Computed values

Vacancy-assisted lithium migration in AlNi in Pm-3m, #221 (Ni sublattice, paired with V_Ni, rich limits at the elemental references or the onset of spontaneous vacancy formation, other compounds not considered) was studied in optB86b-vdW on r²SCAN geometries (remark: the same calculation in r2SCAN missed its lab check; an upper bound; diffusion in real samples may be far faster), where its activation energy of diffusion with equilibrium vacancies (Ni-rich) equals 3.56 eV and its activation energy of diffusion with equilibrium vacancies (Al-rich) equals 2.50 eV. Vacancy-assisted cobalt migration in TiN in Fm-3m, #225 (N sublattice, paired with V_N, rich limits at the elemental references or the onset of spontaneous vacancy formation, other compounds not considered) was studied in DFT-r2SCAN (remark: this method missed its lab check; diffusion in real samples may be far faster), where its activation energy of diffusion with equilibrium vacancies (Ti-rich) equals 2.64 eV and its activation energy of diffusion with equilibrium vacancies (N-rich) equals 4.85 eV.